ordered In₀.₇₅Ga₀.₂₅Te₀.₅Se₀.₅ [No. 8] by HSE06+D3(BJ) -> mean electron mass 0.14 m_e
ordered TlBr₀.₆I₀.₄ [No. 12] by DFT (LDA) -> mean electron mass 0.24 m_e
Ba2SrSO6 [Fm-3m] by optB88-vdW -> mean electron mass 0.51 m_e
PtSnHfSe₃S₃ [No. 1] by BEEF-vdW (remark: doubtful) -> mean electron mass 0.97 m_e